Q: What does PBEsol give for Cu₂Sb₂Sr (#129) (-1% biaxial strain in the (001) plane)?
A: The density of states within about 0.2 eV of the Fermi energy is 0.283 states/eV per atom, the E_strain is 1.394 meV per atom and the average in-plane stress (σxx + σyy)/2 (tensile > 0) is -0.995 GPa.